First-principles data

We ran scalar-relativistic r2SCAN on a two-atom system of uncharged Li and W in free space (lowest electronic state found, relative to the separate atoms) (remark: not checked against measurements) and found that its interaction energy (0.125 Å apart) is 9301.0 eV, its interaction energy (0.15 Å apart) is 6633.3 eV, its interaction energy (0.2 Å apart) is 3664.8 eV, its interaction energy (0.25 Å apart) is 2220.7 eV, its interaction energy (0.3 Å apart) is 1448.0 eV and its interaction energy (0.35 Å apart) is 990.5 eV.